DFT results

formula	space group	method	density of states within about 0.4 eV of the Fermi energy [states/eV per atom]
Cu3AsS4	P-43m, cubic	r²SCAN+SOC	0.358